Simulation summary

1. monoclinic gallia, carbon-lithium pair (C_O–Li_i): PBE0 binding energy (positive if they attract) (C_O(0) + Li_i(+1) → C_O–Li_i(+1)) 0.20 eV, binding energy (positive if they attract) (C_O(-2) + Li_i(+1) → C_O–Li_i(-1)) 1.20 eV